Calculated properties

## wurtzite aluminum nitride [P63mc], Ti–Ga defect pair (Ti_{Al}–Ga_{Al}), charge 0, spin 1/2, about C1 symmetry, nucleus: Al with 4 N at 1.87 to 1.90 Å, 3.15 Å from the atom with the most spin
DFT-HSE06 results
quadrupole coupling eQVzz/h of ²⁷Al: 1.80 MHz
field-gradient asymmetry η: 0.68
net spin on the atom (in its Voronoi cell): 0.004 electrons
net s spin on the atom (in its PAW sphere): 0.001 electrons
net p spin on the atom (in its PAW sphere): 0.002 electrons

## corundum (alumina), Zn–N defect pair (Zn_{Al}–N_{O}), charge 0, spin 1, about C1 symmetry, nucleus: Al with 5 O at 1.84 to 1.97 Å and 1 N at 1.90 Å, 1.9 Å from the atom with the most spin
PBEsol on HSE06 geometries results
quadrupole coupling eQVzz/h of ²⁷Al: -5.26 MHz
net spin on the atom (in its Voronoi cell): -0.002 electrons